DFT results

[r2SCAN on HSE06 geometries] α-quartz silicon(IV) oxide, (O(i) + Sn(Si)) complex, q = +2, S = 1, approximate C1 symmetry (remark: such values missed their lab check; not corrected for spin contamination; values under 150 MHz may be the supercell's): DSS = 57047 MHz, unsigned ZFS E value (electron spin dipolar term only) = 73 MHz
[ωB97M-V//ωB97X-D3(BJ)] RuO2(OH)2 → RuO(OH)2 + O (gas phase) (remark: not checked against measurements; unsure, as CCSD(T) disagrees; a ground state's spin is unsure): bond strength (BDE, 0 K) = 3.80 eV
[RPBE] Th at the coincidence interface of Ir(111) with N-terminated wurtzite AlN(000-1), one solute atom per 0.77 nm², matched at 4:3 surface cells, rotated by 30°, AlN strained by 1% and 1% (remark: the same calculation in r2SCAN missed its lab check; an idealized interface, with no sites tried inside the AlN; includes a transfer of charge that parted faces wouldn't have): free-surface minus interface segregation energy per solute atom (Rice-Wang, negative = embrittling), with the solute on the AlN fracture surface = -3.31 eV
[HSE06 ΔSCF on r2SCAN+rVV10 geometries] clean monoclinic ZrO2(-111) surface, C atom (in C3H8N; bonded to 3 H and N) of the adsorbed product of the step Hf(NEtMe)4 → Hf(NEtMe)3* + NEtMe*, areal coverage of 0.75 per square nanometer (remark: its lab check passed, but had no case like this; the product may have lower forms): C 1s XPS binding energy referred to the vacuum level of the surface before adsorption and calibrated to a single measured peak = 290.04 eV
[ωB97X-D3(BJ)] gaseous Al(OiPr), name: isopropoxoaluminium: ZPVE = 2.685 eV
[PBEsol] orthorhombic dinickel silicide (Pnma) (remark: not checked against measurements): Schottky defect formation energy per formula unit, non-interacting defects = 2.93 eV, antisite defect pair formation energy in the dilute limit, without binding energy = 3.24 eV, Ni Frenkel pair formation energy for well-separated defects = 4.21 eV, Si Frenkel pair formation energy for well-separated defects = 5.92 eV
[B2GP-PLYP-D3(BJ)//ωB97X-D3(BJ)] gas-phase dissociative ionization e⁻ + AlH2(NMe3) → AlH(NMe3)⁺ + H + 2 e⁻ (remark: not checked against measurements): thermochemical reaction threshold ΔE(0 K) = 8.59 eV
[ωB97M-V/SMD//B3LYP-D4 with no outer waters] [CeF3(H2O)3] in water, distorted octahedron, spin multiplicity 2: IAO charge on Ce = 1.45 e, average IAO charge per F ligand = -0.62 e, mean IAO partial charge on the H₂O ligands = 0.13 e, IAO partial charge of the most positively charged hydrogen atom = 0.426 e, integrated spin density on Ce = 1.01
[HSE06] elemental silicon, (v(Si) + Sb(Si)) complex, charge -2, spin 1/2, about D3d symmetry, nucleus: Si with 4 Si at 2.34 to 2.37 Å, 2.34 Å from the atom with the most spin, mean of 12 alike (remark: probably depends on the cell's size; sensitive to the k-mesh; the isotropic part lacks core polarization): smallest-magnitude principal value of the ²⁹Si hyperfine tensor = 4.06 MHz, intermediate-magnitude principal value of the ²⁹Si hyperfine tensor = 4.46 MHz, ²⁹Si A-tensor eigenvalue of greatest magnitude = 5.17 MHz
[HSE06 (relaxed in HSE06)] oxygen vacancy (V_O) in amorphous indium gallium zinc oxide with In:Ga:Zn = 1:1:2, number of atoms: 162, sample index: 8, Fermi level: CBM, reference: ½O2 (remark: a learned potential made the glass; not checked against measurements; corrected for the glass's own relaxation): sum of the lowest formation energy and the long-range migration barrier, charge +2 = 3.59 eV
[r2SCAN] a-InZnO (In:Zn = 2:1), Zn atom (bonded to 5 O at 2.01 to 2.20 Å), pristine structure from quench run 2 (remark: such values missed their lab check; a learned potential made the glass): QCC C_Q for Zn-67 = -7.2 MHz, ηQ = 0.58
[r2SCAN] monoclinic hafnium(IV) oxide, (W(Hf) + C(O)) complex, charge -1, at a 4-fold site of O, C1 symmetry, local vibrational mode: the only one, mainly a stretch of W-C (remark: its lab check passed, but had no case like this): harmonic vibrational wavenumber = 981 1/cm, harmonic wavenumber ν̃ with the defect's carbon-12 atom replaced by carbon-13 = 947 1/cm
[PBEsol on HSE06 geometries] GaN(0001)–Al2O3 interface structure, model's 55 O atoms bonded to three Al in the amorphous Al2O3 in a stack (remark: atoms' shifts narrowly missed their lab check; one small model of the interface; the glass has partly ordered): mean initial-state O 1s binding energy shift relative to the average in the amorphous Al2O3 interior = 0.11 eV, minimum O 1s binding-energy shift in the initial-state approximation, referenced to the mean line inside the amorphous Al2O3 layer = -0.82 eV, highest initial-state contribution to the oxygen 1s binding-energy shift relative to the mean line inside the a-Al2O3 = 0.88 eV
[LAK on r2SCAN geometries] a-InGaO (In:Ga = 3:1), O atom (bonded to 2 In and 1 Ga at 1.84 to 2.32 Å), pristine structure from quench run 2 (remark: such values missed their lab check; a learned potential made the glass): nuclear quadrupole coupling constant C_Q of ¹⁷O = 4.17 MHz
[r2SCAN] cubic aluminium (Fm-3m), strained along the (111) plane normal, no lateral cell relaxation (remark: not checked against measurements; approximate; only a few wavevectors were tested): ideal strength (true stress, limited by phonon instability) = 12.4 GPa, relative elongation ΔL/L0 at the first loss of stability = 17.5 %
[PBEsol] tetragonal LuCu4Al8 intermetallic (I4/mmm), structure optimized with r2SCAN: ballistic-limit conductance per cross-sectional area, current crossing the (001) plane = 0.470 ×10¹⁵ S/m², ballistic-limit conductance per cross-sectional area, current crossing the (100) plane = 0.421 ×10¹⁵ S/m², ballistic-limit conductance per cross-sectional area, current crossing the (110) plane = 0.450 ×10¹⁵ S/m², ballistic-limit conductance per cross-sectional area, current crossing the (101) plane = 0.451 ×10¹⁵ S/m², ballistic-limit conductance per cross-sectional area, current crossing the (111) plane = 0.444 ×10¹⁵ S/m²
[TASK on r2SCAN geometries] In2O3 (Ia-3) with La on 6.25% of the In sites (1.9×10²¹ cm⁻³), periodic array of neutral dopants, site beside 6 O, at the undoped r2SCAN lattice, site symmetry 2, no spin-orbit coupling (remark: not checked against measurements; another form is close in energy, and other methods may prefer it): doping-induced shift of the lowest VBM-derived level = -0.141 eV, SW of the lowest VBM sublevel = 19 %, shift of the second-lowest VBM sublevel (doped − undoped) = -0.059 eV, weight of the second-lowest split VBM level in the spectral function = 39 %, shift on doping of the third-lowest level into which the valence band edge splits = 0.015 eV, spectral weight of the third-lowest level into which the valence band edge splits = 34 %
[DD-RSH-CAM] monoclinic yttrium aluminum nitride (YAl3N4) (Cm), C(i) defect, chemically ordered alloy (remark: a lower state may be missing; this method missed its lab check): max. stable charge state q = 4 e, lowest thermodynamically stable charge state = -2 e
[HISS] β-trisilicon tetranitride, v(Si) defect, total spin moment of 1 μB in the -1 charge state and 0 μB in the -2 charge state (remark: such values missed their lab check): ΔE_rel at q = -1, initial geometry q = -2 = 1.00 eV, Huang–Rhys factor S for relaxation in charge state -1 from the geometry of charge state -2 = 15, effective vibrational energy ħΩ of the charge -1 state along the -1/-2 configuration coordinate = 60 meV, ΔE_rel at q = -2, initial geometry q = -1 = 1.11 eV, Huang–Rhys factor S for relaxation in charge state -2 from the geometry of charge state -1 = 16, effective vibrational energy ħΩ of the charge -2 state along the -1/-2 configuration coordinate = 61 meV
[PBE0-D3(BJ)//ωB97X-D3(BJ)] process AlCl(g) + e⁻ → Al⁺(g) + Cl(g) + 2e⁻ (remark: not checked against measurements): thermochemical reaction threshold ΔE(0 K) = 11.19 eV
[r2SCAN+rVV10] a (001) superlattice of rutile TiO2 and SiO2, 2 and 2 cation planes in turn, stress-free, space group P-421m (remark: not checked against measurements): average Ti bond length = 1.940 Å, shortest Ti–X bond (X = any bonded atom) = 1.932 Å, Ti effective coordination number = 6, maximum displacement of titanium atoms from their ideal sites = 0.02 Å, average Si bond length = 1.794 Å, shortest Si–X bond (X = any bonded atom) = 1.766 Å
[HSE06 ΔSCF on r2SCAN geometries] InGaZnO4 with an amorphous structure, Ga atom (with a share of the trapped electrons; neighbours O at 1.85, 1.88 and 1.90 Å; nearest metal In at 2.64 Å; 1.59 Å from the defect) at an O vacancy (charge 0; the missing O was bonded to 1 In, 1 Ga and 1 Zn; nearest metals In at 1.4 Å, Ga at 1.6 Å, Zn at 2.3 Å, Zn at 2.8 Å and Zn at 3.0 Å) (remark: not checked against measurements; a learned potential made the glass): ΔBE(Ga 2p) relative to the Ga mean in the defect-free film = -0.35 eV
[PBE0-D3(BJ)] gas-phase reaction P(SMe)3 → P(SMe)2 + SMe (remark: not checked against measurements): bond dissociation enthalpy, ΔH_298 = 251.9 kJ mol⁻¹, reaction entropy ΔSr (298 K, 1 bar) = 176 J/(mol K)
[transition-state theory on HSE06-D3(BJ)//r2SCAN+rVV10] hydroxylated β-Ga2O3 substrate, (010) face, OH site density 5.8 nm^-2 (terminal) and 5.8 nm^-2 (bridging), reaction O-H* + HfCl4 → O-HfCl3* + HCl (first ligand exchange), surface cell area 1.37 nm² (remark: r2SCAN+rVV10 missed its lab check on barriers; a higher saddle may lie on the way; the products lie above the transition state): log10 k (s⁻¹) for barrier crossing from the adsorbed state, 100 °C = -8.1, log10 k (s⁻¹) for barrier crossing from the adsorbed state, 200 °C = -3.5, log10 k (s⁻¹) for barrier crossing from the adsorbed state, 300 °C = -0.6, log10 k (s⁻¹) for barrier crossing from the adsorbed state, 400 °C = 1.5